Within r2SCAN meta-GGA, Au1 Pd3 Y4 (space group Pmm2) is found to have a volume of 22.7 Å3/atom.